Formula & Symmetry & System & Theory & Remark & Highest optical phonon frequency at Γ [1/cm] \\
\hline
SrMn$_2$As$_2$ & I4/mmm & under 0.5 GPa pressure & r2SCAN & without LO-TO splitting & 246 \\